Task: estimate the r2SCAN with independent particles and HSE06's gap, at 532 nm result for Sr₅W₃O₁₄ (strontium tungsten oxide) [Cc] (gap: HSE06, wavelength: 532, thickness: 500).
Answer: real part of the refractive index at 532 nm (provided the direct gap exceeds the photon energy) 2.10 and optical birefringence at λ = 532 nm (provided ħω is below the direct bandgap) 0.074